Computed values

According to r²SCAN, Y4In3 (R-3, no. 148) has an atomic volume of 27 Å3/atom.